DFT results

crystal, space group, case, functional, remark, result
glassy InGaZnO4, -, "O atom (bonded to 1 In and 3 Ga at 1.87 to 2.38 Å), pristine, quenched model 5", LAK on r2SCAN geometries, such values missed their lab check; a learned potential made the glass, C_Q(¹⁷O) 2.49 MHz
"dehydrated amorphous SiO2 with 1.4 free OH groups per nm² and strained, exposed Si atoms", -, "reaction Hf(NEtMe)4 → Hf(NEtMe)3* + NEtMe* (with further changes of bonds, opening one of the surface's Si-O bonds; Hf(NEtMe)4 = tetrakis(ethylmethylamido)hafnium), 1.45 nm² surface unit cell, gas-phase pressure of 10 Pa", transition-state theory on ωB97M-V//r2SCAN+rVV10, r2SCAN+rVV10 missed its lab check on sticking probabilities; a higher saddle may lie on the way; an upper limit; no saddle was found; one patch of a glass that a learned potential made; the slab has a lower form, log10 of the reaction probability at 250 °C 0.0
Zn–acac bond cleavage (Zn(acac)* → Zn* + acac*) on the Ru(0001) facet, -, acac: acetylacetonate, rev-vdW-DF2, the saddle has no imaginary mode on a rigid slab, "length of the breaking Zn-O bond in the transition state 2.32 Å; Q_ads^TS (Bader, net) -0.74 e; ZPE correction to E_a,fwd 0.03 eV"
Si(100)(2×1) with two H atoms per dimer (one on each Si), -, "etch step (*Si)2(*SiH)SiF + HF(g) + H2O(g) → (*Si)(*SiH)SiF2 + *SiH + H2O(g) (HF breaking the Si-Si back bond, with H2O as the proton's relay; biaxially strained by -2%), supercell cross-section 1.14 nm²", HSE06-D3(BJ)//r2SCAN+rVV10, not checked against measurements, "energy change on co-adsorbing the two unreacted molecules (negative means bound) -0.79 eV; reaction energy from separated reactants to separated products -0.56 eV; reaction energy ΔE_r (free reactants to adsorbed products, desorption excluded) -0.84 eV; energy required to desorb the volatile reaction product 0.27 eV"
monoclinic HfO2, P21/c, "C on O's site next to C on O's site, charge 0, on the O site with 4 Hf at 2.14 to 2.25 Å and the O site with 3 Hf at 2.04 to 2.14 Å, atom: C with 1 C at 1.39 Å and 3 Hf at 2.16 to 2.39 Å, part of the defect", DFT-r2SCAN, -, ground-state q_Bader(C) -0.92 e
2×1 reconstruction of the Si0.5Ge0.5 (100) surface terminated with one chlorine per dimerized atom, -, "reaction Ge2H6 → GeH2(GeH3)* + H*, simulation cell cross-section 1.22 nm²", rev-vdW-DF2//r2SCAN+rVV10, r2SCAN+rVV10 missed its lab check on barriers; one random arrangement of the alloy, transition-state energy relative to the separated reactants 1.28 eV